compound & case & method & lg(k_fwd/s⁻¹) at 200 °C & lg(k_fwd/s⁻¹) at 300 °C & lg(k_fwd/s⁻¹) at 400 °C & base-10 logarithm of the per-site reverse rate constant in s⁻¹ at 300 °C and unit coverages \\
\hline
loss of one I atom from adsorbed CH3CH2I to the Ir(111) surface, leaving C2H5* and I*, at a fluorine precoverage of 11.6 atoms per nm² & 1.03 nm² cell & harmonic transition-state theory on RPBE//rev-vdW-DF2 & 7.6 & 8.7 & 9.4 & 4.4 \\